Computed values

formula  functional  remark  reaction energy (each species adsorbed separately) [eV]
CH₃CH(CH₃)NC(CH₃)NC(CH₃)CH₃(ads) → CH₃CH(CH₃)NC(CH₃)NC(CH₂)CH₃(ads) + H(ads) on CoSi(100) with mixed Co/Si termination  optB88-vdW//rev-vdW-DF2  not checked against measurements  -0.28